Simulation summary

amorphous In-Ga-Zn oxide (In:Ga:Zn = 5:1:3), O atom (bonded to 2 In and 2 Zn; 2.79 Å from the defect) at an O vacancy holding one H (charge +1; as H on metal; the missing O was bonded to 2 In and 2 Zn; nearest metals Zn at 1.8 Å, In at 2.2 Å, In at 2.2 Å, Zn at 2.9 Å and Zn at 3.5 Å) / r2SCAN (remark: such values missed their lab check; a learned potential made the glass) / ¹⁷O QCC (C_Q) 4.02 MHz / EFG asymmetry parameter η 0.19